When gaseous Bi(NMe2) is calculated with PBE0-D3(BJ) (remark: a ground state's spin is unsure), the molecular dipole is 0.36 D, the ε_HOMO is -4.98 eV, the calculated E_LUMO − E_HOMO is 2.52 eV, the zero-point vibrational correction is 211.6 kJ mol⁻¹, the standard-state entropy at 298 K is 347 J/(mol K) and the harmonic frequency of the mode with the highest IR intensity is 2959 1/cm.
We ran PBE0-D3(BJ) on gaseous MoO(OtBu)4 and found that its molecular dipole is 0.42 D, its ε_HOMO is -7.30 eV, its calculated E_LUMO − E_HOMO is 4.70 eV, its zero-point vibrational correction is 1330.8 kJ mol⁻¹, its standard-state entropy at 298 K is 767 J/(mol K) and its harmonic frequency of the mode with the highest IR intensity is 976 1/cm.
When gaseous YCl3 (name: yttrium trichloride) is calculated with ωB97M-V without VV10//ωB97X-D3(BJ), the magnitude of the dipole moment is 0.01 D.
When gaseous RhH(NH2)Cl(PF3) is calculated with ωB97X-D3(BJ) (remark: a species has a lower, rearranged form), the permanent electric dipole moment (μ) is 4.04 D.